Sn3Ge3P5N3 [P-6, hexagonal]
functional: revPBE
remark: doubtful: it includes the strain energy of another functional's geometry
E_mix (ref. Sn3Ge3N8 and Sn3Ge3P8, both P-6): 255.9 meV per atom